Calculations on germanium dangling bond with two Ge neighbors and one O neighbor, near the interface between Ge(001) and HfO₂ (0.4 Å into the Ge from interface 2, the lower (001) face of Ge against HfO2, total charge 0, reaction: Ge-H + H2O → Ge-OH + H2) with RPBE (remark: one path at one site in one model; an end point may not be fully relaxed; may include a change elsewhere in the stack; the path dips below its start; not checked against measurements) yield an EIS − [E(neutral passivated site) + E(H₂O, gas)] of 0.97 eV.
Calculations on the •Si≡Si3 defect near the HfO₂/Si(001) interface (0.7 Å into the Si from interface 2, the lower (001) face of Si against HfO2, total charge 0, reaction: Si-F + H2O → Si-OH + HF) with r²SCAN (remark: one path at one site in one model; an end point may not be fully relaxed; the path dips below its start; not checked against measurements) yield an EIS − [E(neutral passivated site) + E(H₂O, gas)] of -0.77 eV.